Calculated properties

| Formula | Symmetry | System | Functional | Remark | Result |
|---|---|---|---|---|---|
| cubic Co2MnSi(211)/orthorhombic InSbS3(001) | - | - | r²SCAN+rVV10 with HSE06 band edges | this method failed a lab check: a barrier's change between two metals on one substrate | Schottky barrier Φn 1.83 eV; Schottky barrier Φp 0.317 eV |
| Sb3W on amorphous SiO2 | - | - | r²SCAN with HSE06 band edges | a learned potential made the glass; doubtful | Schottky barrier Φp 4.76 eV |
| P63/mmc InSe(0001) on Fd-3m Si(111), fit 2 | - | - | r²SCAN+rVV10 with HSE06 band edges | - | band offset VBM(InSe) − VBM(Si) 0.203 eV; band offset CBM(InSe) − CBM(Si) 0.209 eV |
| hafnium tantalum germanide (Hf3Ta2Ge3) | P63/mcm | (10-10) slab | r²SCAN+rVV10 | - | work function 4.78 eV |